Simulation summary

RPBE//rev-vdW-DF2 gives Al(MeCp) adsorbed on Al-terminated D023-ZrAl3(110) (remark: the same calculation in rev-vdW-DF2 missed its lab check) an E_ads (negative if bound) of -1.17 eV and a formation energy relative to Al(s), CH4(g) and H2(g) of 6.73 eV.
r2SCAN+rVV10//rev-vdW-DF2 gives H2O adsorbed on Ru(0001) precovered with 1.9 chd per nm² (1.59 nm² cell, chd: 1,3-cyclohexadiene) (remark: the same calculation in rev-vdW-DF2 missed its lab check on clean surfaces) an E_ads (negative if bound) of -0.64 eV.
r2SCAN+rVV10//rev-vdW-DF2 predicts that WF6 adsorbed on the I-precovered (4.8 nm⁻²), Si-terminated (112) surface of tetragonal WSi2 (1.24 nm² surface supercell) (remark: the same calculation in rev-vdW-DF2 missed its lab check on clean surfaces) has an E_ads (negative if bound) of -0.28 eV.
rev-vdW-DF2 gives SiH3CH3 adsorbed on Si-terminated CoSi2(111) precovered with 2.7 Me-amd per nm² (1.49 nm² cell, Me-amd: N,N'-dimethylacetamidinate) (remark: this method missed its lab check on clean surfaces; the layer rearranges into a lower form than its reference; the layer has a lower arrangement that the search missed) an E_ads (negative if bound) of -0.46 eV.
r2SCAN+rVV10 predicts that SiH3(NMe2) adsorbed on AlN(10-10), with one OH on each top Al and one H on each top N (coverage 1.08 per nm², intact) (remark: not checked against measurements; the surface is metastable, as it has a lower form) has an adsorption energy E_ads (negative = exothermic) of -0.56 eV.
r2SCAN+rVV10 predicts that acetylacetone (enol) adsorbed on α-cristobalite SiO2(101) with 4.9 OCH3 per nm² (coverage 0.61 per nm², intact) (remark: not checked against measurements; distant slab atoms move, so it may depend on the cell's size) has an adsorption energy E_ads (negative = exothermic) of -0.48 eV.
RPBE-D3//r2SCAN+rVV10 predicts that Ti(NMe2)4 adsorbed on chlorinated rutile TiO2(110), with 2.6 terminal Cl and 2.6 bridging Cl per nm² (0.87 intact molecules per nm²) (remark: not checked against measurements; the gap nearly closes, so it's sensitive to the cell and method; depends on the slab's thickness) has an adsorption energy E_ads (negative = exothermic) of -1.16 eV.
RPBE//rev-vdW-DF2 predicts that Al(C2H5)3 on the CO-modified RuAl(100) slab (aluminum termination, initial CO surface density 7.4 per nm²) (1.07 nm² surface supercell) (remark: the same calculation in rev-vdW-DF2 missed its lab check on clean surfaces; the layer rearranges into a lower form than its reference) has an E_ads (negative if bound) of 1.12 eV.
r2SCAN+rVV10//rev-vdW-DF2 predicts that Rh(EtCp)(CO)2 adsorbed on Rh(111) precovered with 5.7 NH per nm² (1.57 nm² surface supercell) (remark: the same calculation in rev-vdW-DF2 missed its lab check on clean surfaces; the slab's lower magnetic state isn't used) has an E_ads (negative if bound) of -3.00 eV.
RPBE//rev-vdW-DF2 predicts that AlH(CH3)2 on Al-terminated θ-CuAl2(001) with 9.6 preadsorbed Cl atoms per nm² (1.46 nm² surface supercell) (remark: the same calculation in rev-vdW-DF2 missed its lab check on clean surfaces; the surface itself rearranges; the layer rearranges into a higher form than its reference, and a lower one may exist; the layer has a lower arrangement that the search missed; may include a further rebuilding of the surface) has an E_ads (negative if bound) of -0.37 eV.
rev-vdW-DF2 gives atomically adsorbed bromine on I-covered Al3Ta(110) (Al-terminated, initial I coverage 2.9 per nm²) (1.4 nm² surface supercell) (remark: this method missed its lab check on clean surfaces) an E_ads (negative if bound) of -3.20 eV and a ΔΔE_ads vs. clean surface (positive = weaker binding) of 0.22 eV.
RPBE//rev-vdW-DF2 predicts that IrCl(CO)3 adsorbed on the mixed aluminum/iridium-terminated (110) face of IrAl already covered with 5.9 CH3 species per square nanometer (1.02 nm² surface supercell) (remark: the same calculation in rev-vdW-DF2 missed its lab check on clean surfaces) has an E_ads (negative if bound) of -0.28 eV.